Calculated properties

DFT-HSE06 predicts that O migration along the Si⁰–Si²⁺–O path at the Si(001)/SiO2 interface under +4.0% strain (model B, entry 31, Si–Si bond length 2.34 Å, Si–O–Si bond angle 143°) has an energy change in the hop of 4.97 eV and a migration barrier of 5.47 eV.

PET-MAD (a learned potential) gives As hopping along Si⁰-Ge(for Si²⁺)-O at a Si(110)/SiO2 interface, model A (entry 40: Si-Si 2.33 Å, Si-O-Si 145°) with charge +1 an energy change in the hop of 0.455 eV and a migration barrier of 1.32 eV.

PET-MAD (a learned potential) predicts that Be hopping along Si²⁺-O-Si⁴⁺ at a Si(001)/SiO2 interface, model A (across 15: Si-O-Si 142°) has an energy change in the hop of 1.09 eV and a migration barrier of 1.87 eV.

PET-MAD (a learned potential) predicts that the Pt hop across Si-O-Si unit no. 1 (119°), along Si(IV)-O-Si(IV), in SiO2 glass (model A) has an energy change in the hop of -0.300 eV and a migration barrier of 0.562 eV.

r2SCAN (CP2K, relaxed, arrangements: 3, test path: True) gives Pt hopping along O-Si⁴⁺-CH2(for O) at a Si(110)/SiO2 interface, model G (around 37: Si-O-Si 158° and 150°) at -0.1% strain an energy change in the hop of -0.612 eV and a migration barrier of 0.519 eV.

r2SCAN (VASP, on a learned potential's structure) predicts that B hopping along O-Si⁴⁺-O in amorphous SiO2 with an oxygen vacancy (around 102: Si-O-Si 141° and 162°) has an energy change in the hop of -0.542 eV and a migration barrier of 3.22 eV.

PET-MAD (a learned potential) predicts that the Si atom jump along Si(0)–Si(2+)–O (entry 55, d(Si–Si) = 2.37 Å, θ(Si–O–Si) = 148°) in Si(001)/SiO2 interface model A has an energy change in the hop of -1.23 eV and a migration barrier of 0 eV.

PET-MAD (a learned potential) gives carbon migration along the Si⁰–Si³⁺–O pathway in model A of the interface between (111) silicon and SiO2 (entry 55, with Si–Si bond length 2.34 Å and Si–O–Si bond angle 143°) under an applied strain of -8.0% an energy change in the hop of 3.37 eV and a migration barrier of 4.18 eV.